We ran r2SCAN meta-GGA on hexagonal chromium zinc gallium carbide (Cr4ZnGaC2) (space group #187) and found that its avg. Bader vol. (Cr) is 10.0 Å³, its avg. Bader vol. (Zn) is 17.5 Å³, its avg. Bader vol. (Ga) is 17.8 Å³ and its avg. Bader vol. (C) is 10.1 Å³. We ran r2SCAN+rVV10 on trigonal RhSeCl (space group #156) and found that its avg. Bader vol. (Rh) is 14.8 Å³, its avg. Bader vol. (Se) is 23.6 Å³ and its avg. Bader vol. (Cl) is 23.5 Å³. We ran r2SCAN+rVV10 on tetragonal AmOI (space group #129) and found that its avg. Bader vol. (Am) is 19.1 Å³, its avg. Bader vol. (O) is 12.1 Å³ and its avg. Bader vol. (I) is 42.8 Å³. When hexagonal sodium strontium aluminum phosphide (Na3Sr3AlP4) (space group #186) is calculated with r2SCAN+rVV10, the avg. Bader vol. (Na) is 11.3 Å³, the avg. Bader vol. (Sr) is 19.9 Å³, the avg. Bader vol. (Al) is 6.5 Å³ and the avg. Bader vol. (P) is 44.5 Å³. When orthorhombic iron hafnium telluride (FeHf5Te3) (space group #62) is calculated with r2SCAN meta-GGA, the avg. Bader vol. (Fe) is 21.6 Å³, the avg. Bader vol. (Hf) is 17.3 Å³ and the avg. Bader vol. (Te) is 37.2 Å³. We ran r2SCAN meta-GGA on rhombohedral Sc-Co compound Sc4Co3 (space group #166) and found that its avg. Bader vol. (Sc) is 12.3 Å³ and its avg. Bader vol. (Co) is 23.7 Å³. When monoclinic KCN7 (space group #14) is calculated with r2SCAN meta-GGA, the avg. Bader vol. (K) is 21.5 Å³, the avg. Bader vol. (C) is 5.4 Å³ and the avg. Bader vol. (N) is 14.7 Å³. When triclinic barium chromium oxide (Ba3Cr2O7) (space group #2) is calculated with r2SCAN+U, the avg. Bader vol. (Ba) is 21.8 Å³, the avg. Bader vol. (Cr) is 7.0 Å³ and the avg. Bader vol. (O) is 12.3 Å³. We ran r2SCAN+rVV10 on rhombohedral BaSrBiAt (space group #160) and found that its avg. Bader vol. (Ba) is 31.6 Å³, its avg. Bader vol. (Sr) is 22.9 Å³, its avg. Bader vol. (Bi) is 61.7 Å³ and its avg. Bader vol. (At) is 62.0 Å³. When monoclinic AsTeS3 (space group #14) is calculated with r2SCAN+rVV10, the avg. Bader vol. (As) is 21.5 Å³, the avg. Bader vol. (Te) is 25.1 Å³ and the avg. Bader vol. (S) is 28.0 Å³. When orthorhombic Ni-Rh-Cu compound Ni6RhCu (space group #69) is calculated with r2SCAN meta-GGA, the avg. Bader vol. (Ni) is 10.7 Å³, the avg. Bader vol. (Rh) is 14.5 Å³ and the avg. Bader vol. (Cu) is 10.6 Å³. We ran r2SCAN meta-GGA on rhombohedral Ag(BF4)3 (space group #161) and found that its avg. Bader vol. (Ag) is 12.8 Å³, its avg. Bader vol. (B) is 1.0 Å³ and its avg. Bader vol. (F) is 15.0 Å³. We ran r2SCAN meta-GGA on tetragonal Sc2P3N7 (space group #113) and found that its avg. Bader vol. (Sc) is 9.2 Å³, its avg. Bader vol. (P) is 3.3 Å³ and its avg. Bader vol. (N) is 13.8 Å³. When orthorhombic Ca-Mg-Bi compound Ca2MgBi2 (space group #36) is calculated with r2SCAN+rVV10, the avg. Bader vol. (Ca) is 16.1 Å³, the avg. Bader vol. (Mg) is 8.2 Å³ and the avg. Bader vol. (Bi) is 57.3 Å³. We ran r2SCAN+rVV10 on tetragonal Fr5HI4 (space group #79) and found that its avg. Bader vol. (Fr) is 48.2 Å³, its avg. Bader vol. (H) is 26.1 Å³ and its avg. Bader vol. (I) is 62.8 Å³. We ran r2SCAN meta-GGA on tetragonal lanthanum gold nitride (La4Au2N) (space group #139) and found that its avg. Bader vol. (La) is 24.6 Å³, its avg. Bader vol. (Au) is 39.8 Å³ and its avg. Bader vol. (N) is 14.9 Å³. When tetragonal ordered Ba1.5Sr0.5CaMoO6 (space group #115) is calculated with r2SCAN meta-GGA, the avg. Bader vol. (Ba) is 23.0 Å³, the avg. Bader vol. (Sr) is 18.1 Å³, the avg. Bader vol. (Ca) is 10.6 Å³, the avg. Bader vol. (Mo) is 8.2 Å³ and the avg. Bader vol. (O) is 13.9 Å³. We ran r2SCAN meta-GGA on tetragonal Y-Ag-Al compound Y4AgAl3 (space group #123) and found that its avg. Bader vol. (Y) is 17.6 Å³, its avg. Bader vol. (Ag) is 29.5 Å³ and its avg. Bader vol. (Al) is 29.5 Å³. We ran r2SCAN+U on trigonal rubidium lithium vanadium fluoride (Rb3Li2VF8) (space group #164) and found that its avg. Bader vol. (Rb) is 25.6 Å³, its avg. Bader vol. (Li) is 2.9 Å³, its avg. Bader vol. (V) is 7.6 Å³ and its avg. Bader vol. (F) is 16.3 Å³. We ran r2SCAN meta-GGA on monoclinic vanadium chromium carbide (VCrC) (space group #14) and found that its avg. Bader vol. (V) is 10.1 Å³, its avg. Bader vol. (Cr) is 10.7 Å³ and its avg. Bader vol. (C) is 10.6 Å³. When monoclinic cesium actinium magnesium telluride (CsAcMgTe3) (space group #11) is calculated with r2SCAN+rVV10, the avg. Bader vol. (Cs) is 40.9 Å³, the avg. Bader vol. (Mg) is 7.4 Å³, the avg. Bader vol. (Ac) is 27.6 Å³ and the avg. Bader vol. (Te) is 57.2 Å³. We ran r2SCAN meta-GGA on Y3Al5O12 garnet and found that its avg. Bader vol. (Y) is 11.8 Å³, its avg. Bader vol. (Al) is 3.4 Å³ and its avg. Bader vol. (O) is 13.7 Å³. We ran r2SCAN meta-GGA on CaSn3S4 (space group Cmmm) and found that its avg. Bader vol. (Ca) is 13.6 Å³, its avg. Bader vol. (Sn) is 22.4 Å³ and its avg. Bader vol. (S) is 28.6 Å³. We ran r2SCAN meta-GGA on cubic vanadium iridium antimonide (V6IrSb) (space group #200) and found that its avg. Bader vol. (V) is 11.3 Å³, its avg. Bader vol. (Ir) is 23.1 Å³ and its avg. Bader vol. (Sb) is 22.3 Å³.